| Crystal | Space group | Method | Remark | Energy of mixing from LaRh2Zn3 and LaRh2In3 in the P6/mmm structure [meV/atom] |
|---|---|---|---|---|
| La₂Rh₄ZnIn₅ | Cmmm, no. 65 | r2SCAN | doubtful: the cell and its end members may not have kept one structure | 3.002 |